Simulation summary

Crystal & Symmetry & Case & Theory & Surface energy [J/m²] \\
\hline
LiAlSe2 (lithium aluminum diselenide) & #122 & (110) surface, 6.2 Å slab & LDA & 0.63 \\